DFT results

According to LC-ωPBE-D3(BJ)/SMD//B3LYP-D4, the aqueous cleavage of the Si-N bond of Si(NH2)2F-NHSiH3 (a cluster model of silicon nitride) by HO2⁻ (keeping its O-O bond) (3 extra explicit H2O, [etchant] = 1 M, associative pathway) (remark: this method missed its lab check; the change with temperature is unreliable; probably overstates the barrier, as another protonated group would leave first; ωB97M-V's Si-N barriers are far below those from measured etch rates) has a common logarithm of the transition-state theory (TST) rate per bond per second in 1 molar etchant at 80 °C of 5.0.